Computed values

Within DFT (r2SCAN), Zn on Si's site in 3C-SiC (F-43m) (neutral, 2 unpaired electrons) (remark: rough, as its spin state depends on the k-points) is found to have a d_NN(Zn–C) of 1.97 Å, a Zn–C stretching force constant for the nearest C atom of 9.0 eV/Å², a Zn–C distance (2nd to 4th nearest C atoms) of 2.07 Å and a Zn–C stretching force constant for the 2nd to 4th nearest C atoms of 2.2 eV/Å².
Zn_{i} in carbon (Fd-3m, No. 227) (net charge: -1, unpaired electrons: 1) was studied in DFT (r2SCAN), where its separation between zinc and its 4th closest neighboring carbon atom equals 1.80 Å, its bond-stretching force constant k between Zn and its 4th closest C atom equals 22.1 eV/Å², its separation between zinc and its 5th closest neighboring carbon atom equals 1.90 Å and its bond-stretching force constant k between Zn and its 5th closest C atom equals 11.3 eV/Å².